formula; case; method; remark; initial-state oxygen 1s core-electron binding energy minus its mean value in the film without defects [eV]; initial-state oxygen 1s core-electron binding energy minus that of the same atom without the defect [eV]
amorphous InGaZnO4 quenched at 270 K/ps; "O atom (bonded to 1 Ga and 3 Zn; 3.00 Å from the defect) at an O vacancy holding one H (charge +1; as H on metal; the missing O was bonded to 2 In and 2 Zn; nearest metals Zn at 2.0 Å, Zn at 2.0 Å, In at 2.1 Å, Zn at 3.2 Å and Ga at 3.3 Å)"; r2SCAN meta-GGA; "not checked against measurements; a learned potential made the glass; includes a lasting rearrangement of the glass; without the cell's charged background, about 0.2 eV higher per unit of positive charge; with the core hole its sign may differ"; -0.09; -0.04